formula, space group, case, theory, remark, base-10 logarithm of the solid solubility of oxygen at 100 °C in atoms per matrix atom, base-10 logarithm of the solid solubility of oxygen at 400 °C in atoms per matrix atom, base-10 logarithm of the solid solubility of oxygen at 800 °C in atoms per matrix atom
Ag (elemental silver), No. 225, "O_i, in 1 bar H2O + 1 bar H2, provided no compound precipitates", PBEsol on rescaled r²SCAN geometries, the same calculation in r2SCAN missed its lab check on heats of solution, -38.6, -22.2, -14.4
RuAl (ruthenium aluminide), No. 221, "O_i, in 1 bar H2O + 1 bar H2, provided no compound precipitates", DFT (r2SCAN), not checked against measurements, -19.8, -11.9, -8.0
Mo, Im-3m, "interstitial O, under 1 bar of O2, if no compound forms", RPBE on rescaled r²SCAN geometries, the same calculation in r2SCAN missed its lab check on heats of solution, -7.5, -5.5, -4.5
Mo3Al, Pm-3n, "interstitial O, under 1 bar each of H2O and H2, if no compound forms", RPBE on rescaled r²SCAN geometries, not checked against measurements, -36.7, -21.1, -13.6
RhSi (rhodium silicide), No. 62, "O_i, p(O2) = 1 bar, compound formation neglected", r²SCAN+rVV10 on rescaled r²SCAN geometries, not checked against measurements, -7.8, -6.5, -5.9
Pd (palladium), No. 225, "O_i, p(O2) = 1 bar, compound formation neglected", RPBE on rescaled r²SCAN geometries, "the same calculation in r2SCAN missed its lab check on heats of solution; run without spin, though r2SCAN would give the crystal moments", -17.7, -11.8, -9.0
TiB2 (titanium diboride), No. 191, "O_i, in 1 bar H2O + 1 bar H2, provided no compound precipitates", RPBE on rescaled r²SCAN geometries, not checked against measurements, -70.1, -39.9, -25.8
Ti (titanium), No. 194, "O_i, in 1 bar H2O + 1 bar H2, provided no compound precipitates", DFT (r2SCAN), "this method missed its lab check on heats of solution; beyond the dilute limit, so only a formal value", 48.5, 25.9, 15.6
Nb (niobium metal), No. 229, "O_i, in 1 bar H2O + 1 bar H2, provided no compound precipitates", RPBE on rescaled r²SCAN geometries, "the same calculation in r2SCAN missed its lab check on heats of solution; beyond the dilute limit, so only a formal value", 14.8, 7.5, 4.3
TiN (titanium mononitride), No. 225, "O_i, p(O2) = 1 bar, compound formation neglected", RPBE on rescaled r²SCAN geometries, not checked against measurements, -37.5, -23.1, -16.3
CuAl2 (copper dialuminide), No. 140, "O_i, in 1 bar H2O + 1 bar H2, provided no compound precipitates", PBEsol on rescaled r²SCAN geometries, "not checked against measurements; beyond the dilute limit, so only a formal value", 14.9, 7.2, 3.7
Al (aluminum), No. 225, "O_i, in 1 bar H2O + 1 bar H2, provided no compound precipitates", r²SCAN+rVV10 on rescaled r²SCAN geometries, "the same calculation in r2SCAN missed its lab check on heats of solution; beyond the dilute limit, so only a formal value", 16.2, 8.2, 4.6
V, Im-3m, "interstitial O, under 1 bar each of H2O and H2, if no compound forms", PBEsol on rescaled r²SCAN geometries, "the same calculation in r2SCAN missed its lab check on heats of solution; run without spin, though r2SCAN would give the crystal moments; beyond the dilute limit, so only a formal value", 26.7, 14.0, 8.3